Simulation summary

Q: What does r2SCAN+D3(BJ)+SOC give for In substituting for Te in Te (space group P3121) (1 in 27) (remark: doubtful: it includes the strain energy of another functional's geometry)?
A: The substitutional energy is -0.12 eV.

Task: estimate the SOGGA result for the (100) surface of HfGeTe (space group P4/nmm) (7.7 Å film).
Answer: electron work function 4.33 eV

Task: estimate the DFT (r2SCAN) result for La₃CoBi (space group R3̄m).
Answer: N(E) within ~0.4 eV of EF 0.878 states/eV per atom

Q: What does DFT (PBEsol) give for MgSnPAs(010) (space group Cc) (8.5 Å film)?
A: The ionization energy is 5.34 eV.

Q: What does DFT (PBEsol) give for Mg₅TiIr₆(001) (space group Immm) (6.5 Å film)?
A: The N(E) within ~0.2 eV of EF is 0.942 states/eV per atom.

Q: What does hybrid DFT (HSE06) give for Co₃PdNi₂(101) (space group P4/mmm) (9.8 Å film) (remark: doubtful: it includes the strain energy of another functional's geometry)?
A: The surface formation energy is 1.49 J/m2.

Q: What does HISS give for thallium at the gallium position (site 1 of 3) in Ba₂AgGa₄Ge₃ (space group C222) (1 in 12)?
A: The N(E) within ~0.4 eV of EF is 0.271 states/eV per atom.

Task: estimate the MACE-MPA-0 (machine-learned potential) result for Li substituting for Ni in MnPdNiAu (space group I-4m2) (1 in 8).
Answer: substitutional energy -1.00 eV

Task: estimate the DFT (r2SCAN) result for SrCaZnAs₂ (space group Cmc2₁).
Answer: hole effective mass mh* harmonically averaged over directions 0.304 m_0

Q: What does DFT (PBEsol) give for tin at the aluminum position in antiperovskite Sm₃AlC (1 in 8)?
A: The N(E) within ~0.4 eV of EF is 4.282 states/eV per atom, the spin polarization near the Fermi level is 77.08 %, the total magnetic moment per cell is 133.8 μB and the maximum local spin moment is 5.296 μB.

Task: estimate the DFT (PBEsol) result for a neutral carbon monovacancy (next to 6 Zr) in ordered Hf₀.₅Zr₀.₅C (space group P3̄m1) (36-atom cell, from the pure elements).
Answer: formation enthalpy 0.90 eV

Task: estimate the DFT (PBEsol) result for Cr₂CuAgSbS₆ (space group C2).
Answer: V/N 21.3 Å^3/atom

Q: What does r2SCAN+rVV10 give for a neutral chromium monovacancy in HfCrAl₄ (space group Pmma) (24-atom cell)?
A: The N(E) within ~0.4 eV of EF is 0.464 states/eV per atom, the spin polarization near the Fermi level is -6.70 %, the total magnetic moment per cell is 6.587 μB and the maximum local spin moment is 2.313 μB.

Task: estimate the r2SCAN+SOC result for Sr₃PdP₄(100) (space group Immm) (11.5 Å film).
Answer: N(E) within ~0.2 eV of EF 0.500 states/eV per atom

Task: estimate the MACE-MPA-0 (machine-learned potential) result for Sr4BiSbBr2 (space group P21/m).
Answer: V/N 38.7 Å^3/atom

Task: estimate the DFT (r2SCAN) result for MgYRh(101̄0) (space group P6̄2m) (6.3 Å film).
Answer: N(E) within ~0.2 eV of EF 0.389 states/eV per atom

Q: What does r2SCAN+D3(BJ) give for the (100) surface of Cs2MoOF5 (space group I4mm) (6.4 Å film) (remark: doubtful: it includes the strain energy of another functional's geometry)?
A: The surface formation energy is 0.18 J/m2.

Task: estimate the DFT (r2SCAN) result for Ta₃Mo₂(110) (space group I4/mmm) (4.5 Å film).
Answer: surface formation energy 2.82 J/m2

Task: estimate the PBEsol+D3(BJ) result for Na₂TlPO₄(100) (space group I4̄2m) (5.6 Å film).
Answer: calculated band gap Eg 3.05 eV

Task: estimate the DFT (PBEsol) result for the (11-20) surface of Mo2AlC (space group R3m) (9.0 Å film).
Answer: electron work function 4.10 eV

Task: estimate the r2SCAN+D3(BJ) result for a 2D sheet of Hf₂ZrV₂Se₁₀ (space group C2/m) (1 layer).
Answer: N(E) within ~0.2 eV of EF 0.273 states/eV per atom, spin polarization near the Fermi level 61.18 % and maximum local spin moment 1.456 μB

Q: What does DFT (r2SCAN) give for a neutral iron monovacancy (next to 4 Fe and 4 Si) in Fe₃Si (space group P4/mmm) (32-atom cell)?
A: The N(E) within ~0.4 eV of EF is 0.758 states/eV per atom, the spin polarization near the Fermi level is -26.19 %, the total magnetic moment per cell is 47.93 μB and the maximum local spin moment is 2.658 μB.

Q: What does DFT (LDA) give for a 2D sheet of InAt₃ (space group C2/m) (2 layers)?
A: The electron affinity is 4.80 eV.

Task: estimate the DFT (LDA) result for B20 PtAl (space group P2₁3).
Answer: N(E) within ~0.4 eV of EF 0.200 states/eV per atom